Simulation summary

| formula | symmetry | theory | remark | energy of formation [eV per atom] |
|---|---|---|---|---|
| LaLu5Nb2O14 | C2/m | HSE06 hybrid DFT | - | -3.5 |
| Mn3Ge | Pm-3m | rev-vdW-DF2 | doubtful: it includes the strain energy of another functional's geometry | 0.0 |
| Ta3Fe8Sn | R3m | r2SCAN meta-GGA | doubtful: it includes the strain energy of another functional's geometry | 0.0 |
| Hf2ZrIrN | Cmcm | HSE06 hybrid DFT | doubtful: it includes the strain energy of another functional's geometry | -1.3 |